First-principles data

r2SCAN gives an In atom (bonded to 5 O; 3.84 Å from the defect) at an O vacancy (charge +2; the missing O was bonded to 2 Ga and 1 Zn; nearest metals Zn at 1.7 Å, Ga at 2.6 Å, Ga at 2.8 Å, Ga at 3.6 Å and Ga at 3.7 Å) in a-InGaZnO$_4$ (low density, 5.24 g/cc) (remark: not checked against measurements; a learned potential made the glass; includes a lasting rearrangement of the glass; without the cell's charged background, about 0.2 eV higher per unit of positive charge; with the core hole its sign may differ) an In 1s binding energy shift without final-state effects, relative to the In average in the defect-free film of -0.06 eV and an initial-state ΔBE(In 1s) vs. the same atom without the defect of 0.06 eV.